Calculated properties

At the r²SCAN+D3(BJ) level, PbMnBr2I2 in C2/m shows a magnetic moment of 0.8 μB/atom.
At the PBEsol level, orthorhombic Cd2BeSeTe2 in No. 44 shows a hole mass (harmonic mean over directions) of 0.192 m_e, a shear modulus (Hill average) of 18.95 GPa, a Young's modulus (Hill average) of 50.50 GPa, a Poisson's ratio (Hill average) of 0.333 and a longitudinal speed of sound in a polycrystal of 3.656 km/s.
According to GFN1-xTB (tight binding), monoclinic ZrSe3 in No. 11 (biaxial ε_∥ = -1.5%, (001) plane) has a lowest optical phonon at the zone centre (negative if imaginary) of 35.06 cm⁻¹.
According to PBEsol, SrCaGe2TeS3 in Pm has an electron effective mass of 0.61 m_e.
At the PBEsol level, tetragonal AuCuAl2Se4 in No. 82 shows a bulk modulus of 71 GPa.
According to HSE06, monoclinic Mg2VO4 in No. 12 has a mean distance from Mg to its 5 nearest neighbours of 2.016 Å.
At the HSE06 level, trigonal CsZnBiF6 in No. 149 (biaxial ε_∥ = -0.5%, (10-10) plane) shows a computed band gap of 5.9 eV.
At the HSE06 level, rhombohedral Mg3Zn2S3Se2 in No. 160 shows a computed smallest direct gap of 3.121 eV and a hole mass (harmonic mean over directions) of 0.472 m_e.